r2SCAN+rVV10 predicts that La2YHfAs4 (space group P2/m) has a C11 of 158 GPa, a C12 of 44.2 GPa, a C13 of 62.9 GPa, a C22 of 156 GPa, a C23 of 63.1 GPa and a C33 of 147 GPa.
DFT-r2SCAN predicts that CrNi6Ag (space group P4/mmm) (remark: metallic, and in good metals electrons carry most of the heat) has a B/G ratio of 2.21, a longitudinal sound velocity v_L of 5.64 km/s, a shear-wave speed c_s of 3.00 km/s, a Debye velocity of 3.35 km/s, a Debye temperature θ_D of 441 K and a theoretical minimum κ_L of 1.3 W/m·K.
r2SCAN+rVV10 gives Cs2LiPuBr6 (space group P-3m1) a density-of-states mass of conduction electrons of 20 m_e, an electron effective density of states (Nc) at 300 K of 2.3e+21 cm^-3, an energy difference from the first conduction band to the next with the same spin of 0.00 eV, a density of states effective mass of holes of 23 m_e, an effective density of states in the valence band at 300 K of 2.7e+21 cm^-3 and a splitting between the top valence band and the next same-spin band of 0.15 eV.
r2SCAN+rVV10 gives Rb3Ce2US6 (space group C2/m) a volume per atom of 29.3 Å³/atom.
DFT-r2SCAN gives Hf2Al (space group I4/mcm) a reflection dip wavelength λ_dip of 630 nm and a reflectivity at the dip wavelength of 44 %.
DFT-r2SCAN predicts that CaGaTeO6 (space group P-31c) has an electronic density of states at the Fermi level N(E_F) of 0.67 per eV per atom.
DFT-r2SCAN predicts that SrNiAlSi2 (space group I-4m2) has a Drude plasma frequency of 4.12 eV, an RMS Fermi velocity of 6.33 ×10⁵ m/s, a ρλ of 19.3 ×10⁻¹⁶ Ω m², a ħω_p,min of 3.17 eV, a maximum plasma energy ħω_p of 4.52 eV and a ρλ along the most favorable axis of 16.6 ×10⁻¹⁶ Ω m².
r2SCAN+U+rVV10 shifted to the HSE06 gap predicts that RbAgFeBr5 (space group C2/c) has a static index of refraction (electronic only) of 1.99, an optical dielectric constant of 3.98, a refractive index at 589 nm of 1.99, a birefringence in the long-wavelength limit of 0.110, a 589 nm birefringence of 0.385 and an E_onset (direct absorption, α = 1/μm) of 1.79 eV.
DFT-r2SCAN predicts that PdTe (space group Imm2) has a reflectivity at 450 nm of 55 %, a reflectivity at 550 nm of 66 %, a reflectivity at 633 nm of 72 % and a reflectivity at 650 nm of 72 %.
r2SCAN+U gives Ti3TaO8 (space group P1) a volume per atom of 10.8 Å³/atom.
r2SCAN+U gives BiMnO3 (space group Cc) an unsigned quadrupole coupling constant (QCC) of Mn of 11.2 MHz and a highest nuclear quadrupole resonance frequency of manganese of 3.12 MHz.
DFT-r2SCAN gives BaYPd4In2 (space group P-6m2) a mean net atomic charge of Ba from Bader analysis of 1.24 e, a mean net atomic charge of Y from Bader analysis of 1.77 e, a mean net atomic charge of Pd from Bader analysis of -0.89 e and a mean net atomic charge of In from Bader analysis of 0.28 e.
DFT-r2SCAN gives Tl2Cu3(SeO3)6 (space group P-1) an absolute local spin moment on Cu including SOC of 0.66 μ_B.
r2SCAN shifted to the HSE06 gap gives chalcopyrite BeSnN2 a calculated absorption onset relative to the band gap of 0.02 eV, an E_onset (direct absorption, α = 10/μm) of 3.32 eV, a direct absorption coefficient at 589 nm of 0.00 per μm and a photovoltaic efficiency limit of a 0.5 μm film from direct optical transitions of 12.8 %.
DFT-r2SCAN gives ZrTi3V8 (space group Cm) a V_zz at the Zr nucleus of 4.06 ×10²¹ V/m², a η of the EFG at Zr of 0.36, an unsigned quadrupole coupling constant (QCC) of Zr of 17.3 MHz and a highest nuclear quadrupole resonance frequency of zirconium of 5.06 MHz.
DFT-r2SCAN predicts that Hf2RhGa2 (space group P4/mbm) has a bare Drude plasma energy of 3.12 eV, a minimum unscreened ħω_p over polarizations of 2.63 eV, an energy of the lowest plasmon mode of 16.36 eV, an α_s (opaque sample) of 48 %, a daylight transmittance of a 10 nm film of 23 % and a width of the hyperbolic frequency range of 0.00 eV.